SnCSi<sub>2</sub>O<sub>8</sub> (space group Imm2) by GGA-PBEsol → average electron effective mass 0.35 m_0
CaGe<sub>2</sub>SiS<sub>5</sub> (space group Cm) by MACE-MPA-0 (machine-learned potential) → mean atomic volume 22.0 Å3/atom